First-principles data

compound & system & theory & remark & ε(-2/-3) − E_VBM, 4H-SiC [eV] \\
\hline
C vacancy near the interface of SiO2 on 4H-SiC(11-20) & 0.8 Å into the 4H-SiC from interface 2, at a site bonded to 1 O + 3 Si & HISS & one site in one model; a metastable level in HSE06; a charge may be bound only by the small cell; an unsure charge correction; the same calculation in HSE06 missed its lab check & 1.12 \\